Simulation summary

| Formula | Case | Theory | Remark | Isotropic ¹⁹⁵Pt hyperfine coupling constant A_iso [MHz] | Anisotropic ¹⁹⁵Pt hyperfine coupling constant b (A∥ = a + 2b) [MHz] |
|---|---|---|---|---|---|
| Si | B–Pt defect pair (B_Si–Pt_Si), charge 0, spin 1/2, about C3v symmetry, nucleus: Pt with 1 B at 2.16 Å and 3 Si at 2.38 Å, part of the defect, 2.16 Å from the atom with the most spin | hybrid DFT (HSE06) | transition-metal guests' couplings missed their lab check | 1438 | 268 |